Calculated properties

Task: estimate the LDA+U result for a vanadium substitutional on Sn (site 2 of 2) in HfSn₃O₈ [C222] (site fraction 1/12).
Answer: net spin moment of the cell 1 μB and largest spin moment on one atom 0.976 μB

Task: estimate the DFT-PBE result for Cu_Cd in alpha-cadmium sulfate (site fraction 1/4).
Answer: net spin moment of the cell 1 μB and largest spin moment on one atom 0.617 μB

Task: estimate the DFT-PBE result for Ca_Mg in MgMnTe₂ [P4̄m2] (site fraction 1/8).
Answer: net spin moment of the cell 0.000 μB and largest spin moment on one atom 4.159 μB

Task: estimate the mBJ result for Re substituting for Os in SrCaOsH6 [F-43m] (1 in 4).
Answer: net spin moment of the cell 1 μB and largest spin moment on one atom 0.891 μB

Q: What does r²SCAN+D3(BJ) give for a neutral Mg vacancy in MgGeP2 [I-42d] (32-atom cell)?
A: The net spin moment of the cell is 1.926 μB and the largest spin moment on one atom is 0.198 μB.

Q: What does DFT-PBEsol give for V_In× (site 1 of 4) in In₄AlP₅ [Cm] (cell size N_atoms = 30)?
A: The net spin moment of the cell is 1.032 μB and the largest spin moment on one atom is 0.186 μB.

Task: estimate the mBJ result for N_O (site 3 of 4) in SnSiO₄ [Pc] (with 12.5% nitrogen).
Answer: net spin moment of the cell 1 μB and largest spin moment on one atom 0.607 μB

Q: What does DFT-PBE give for V_Sc× (site 1 of 3) in YSc₃O₆ [R3] (cell size N_atoms = 40)?
A: The net spin moment of the cell is 2.999 μB and the largest spin moment on one atom is 0.441 μB.

Q: What does PBE+D3(BJ) give for Ga_Cd in Cd₂ZnCl₆ [P3̄m1] (with 12.5% gallium) (remark: doubtful: the moment doesn't fit the electron count, so bands are partly filled on this k-mesh)?
A: The net spin moment of the cell is 0.778 μB and the largest spin moment on one atom is 0.318 μB.

Q: What does DFT-PBE give for Sn substituting for P (site 1 of 3) in Ga4P3As [R3m] (1 in 12) (remark: doubtful: the moment doesn't fit the electron count, so bands are partly filled on this k-mesh)?
A: The net spin moment of the cell is 0.555 μB and the largest spin moment on one atom is 0.086 μB.

Task: estimate the DFT-PBE result for Zn_Al in CuAu-ordered AlGaN₂ (site fraction 1/8) (remark: doubtful).
Answer: net spin moment of the cell 0.323 μB and largest spin moment on one atom 0.035 μB

Task: estimate the DFT-PBE result for Ga_P× (next to 1 Al and 3 Ga) in GaAlP₂ [R3m] (cell size N_atoms = 28) (remark: doubtful: the moment doesn't fit the electron count, so bands are partly filled on this k-mesh).
Answer: net spin moment of the cell 1.778 μB and largest spin moment on one atom 0.208 μB